Computed values

| formula | case | method | remark | result |
|---|---|---|---|---|
| beta-Si3N4 | germanium-phosphorus pair (GeSi–PSi), charge 0, spin 1/2, about C1 symmetry, nucleus: N with 2 Si at 1.70 to 1.71 Å and 1 Ge at 1.86 Å, 1.86 Å from the atom with the most spin | r2SCAN on HSE06 geometries | this charge is never the stable one | ¹⁴N NQCC -2.45 MHz; spin density integrated over the atom's Voronoi cell 0.031 electrons |
| h-BN | magnesium-hydrogen pair (Mg_B–H_i), at the measured lattice, charge +1, C1 but nearly Cs symmetry, local vibrational mode: the only one, mainly a stretch of N-H | r2SCAN meta-GGA | - | deuterium isotopic shift Δν in the harmonic approximation (D substituted for the defect H) -922.1 1/cm; harmonic H/D frequency ratio with the defect's H replaced by D 1.368; change in harmonic vibrational frequency upon ¹⁵N labeling of one ¹⁴N located 1.02 Å from the H of the defect -7.4 1/cm |